At the PBEsol ΔSCF on r2SCAN+rVV10 geometries level, a C atom (in CH3O2; bonded to 2 H and 2 O) of reacted HCOOH (turned into CH3O2 (with H from the slab, on Si)) on Si(100)-(2×1), with one H on each dimer atom (coverage 0.85 per nm²) (remark: not checked against measurements; other products may be lower) shows a core-level C 1s binding-energy shift (relative to C bonded to H and 2 O in gaseous HCOOH) of -3.14 eV.

At the HSE06 ΔSCF on r2SCAN+rVV10 geometries level, a C atom (bonded to 2 H, O and C; one of 5 alike) of intact adsorbed Nb(OEt)5 on α-cristobalite SiO2(101) surface with 4.9 single silanol groups per nm² (coverage 0.61 per nm²) (remark: not checked against measurements) shows a core-level C 1s binding-energy shift (relative to C bonded to 2 H, O and C in gaseous Nb(OEt)5) of -0.17 eV.

At the RPBE ΔSCF on r2SCAN+rVV10 geometries level, a C atom (bonded to H and 2 C, and to 2 Ru of the surface) of intact adsorbed (benzene)(1,3-cyclohexadiene)ruthenium on bare Ru(0001) surface (coverage 0.99 per nm²) (remark: not checked against measurements; partly dissociated, with a bond stretched by over 18%; at best metastable, as a reacted form is lower) shows a core-level C 1s binding-energy shift (relative to C bonded to H, 2 C and Ru in gaseous Ru(C6H6)(chd), 1.41, 1.42 and 2.24 Å from its heavy neighbours, after adding the adsorbate-free surface's work function) of -0.64 eV.

At the PBEsol ΔSCF on r2SCAN+rVV10 geometries level, a C atom (in C5HF6O2; bonded to 3 F and C; C-F 1.32 to 1.38 Å, C-C 1.53 Å) of reacted hexafluoroacetylacetone (enol) (split into C5HF6O2 (on Hf) and H (on O)) on bare monoclinic-phase HfO2 (-111) substrate (coverage 0.76 per nm²) (remark: not checked against measurements; other products may be lower; less sure, as electrons probably drifted into a level that the hole pulls down) shows a core-level C 1s binding-energy shift (relative to C bonded to 3 F and C in gaseous Hhfac, 1.34, 1.34, 1.34 and 1.52 Å from its heavy neighbours) of -1.01 eV.

According to PBEsol ΔSCF on r2SCAN+rVV10 geometries, a C atom (bonded to H and 2 C, and to Mo of the surface; C-C 1.44 to 1.46 Å, C-surface Mo 2.46 Å) of intact adsorbed PhSH on bare Mo(110) (coverage 0.89 per nm²) (remark: not checked against measurements; at best metastable, as a reacted form is lower) has a core-level C 1s binding-energy shift (relative to C bonded to H and 2 C in gaseous PhSH, 1.39 and 1.40 Å from its heavy neighbours, after adding the adsorbate-free surface's work function) of -0.66 eV.

At the HSE06 ΔSCF on r2SCAN+rVV10 geometries level, a C atom (bonded to 2 H, C and Ga; one of 2 alike) of intact adsorbed GaEt3 on pristine α-Al2O3(0001) (coverage 0.73 per nm²) (remark: not checked against measurements; at best metastable, as a reacted form is lower) shows a core-level C 1s binding-energy shift (relative to C bonded to 2 H, C and Ga in gaseous GaEt3) of -0.28 eV.

At the r2SCAN ΔSCF on HSE06 geometries level, a C atom (bonded to 1 C at 1.29 Å and 3 Si at 1.95 to 2.04 Å; bonded to the added C; 3.4 Å into the 4H-SiC from the interface at the C face (000-1) of 4H-SiC) at interstitial C (charge +2; 2.3 Å into the 4H-SiC from the interface at the C face (000-1) of 4H-SiC) in a stack of SiO2 on 4H-SiC(0001) and (000-1) (remark: atoms' shifts narrowly missed their lab check; one small model of the interface; a final state kept from drawing electrons into an empty level) shows a core-level C 1s binding-energy shift (relative to the same atom without the defect) of 2.92 eV.

At the r2SCAN ΔSCF on r2SCAN+rVV10 geometries level, a C atom (bonded to O and 2 C) of intact adsorbed hexafluoroacetylacetone (enol) on amorphous InGaZnO4 with 6.9 OH per nm² (coverage 0.86 per nm²) (remark: not checked against measurements; one small patch, and a learned potential made the glass; the surface is metastable, as it has a lower form; at best metastable, as a reacted form is lower; a bond of the surface opens) shows a core-level C 1s binding-energy shift (relative to C bonded to O and 2 C in gaseous Hhfac, 1.31, 1.36 and 1.52 Å from its heavy neighbours) of -2.73 eV, an initial-state part of the C 1s shift (relative to C bonded to O and 2 C in gaseous Hhfac, 1.31, 1.36 and 1.52 Å from its heavy neighbours) of -1.66 eV and a final-state (screening) part of the C 1s shift (relative to C bonded to O and 2 C in gaseous Hhfac, 1.31, 1.36 and 1.52 Å from its heavy neighbours) of -1.07 eV.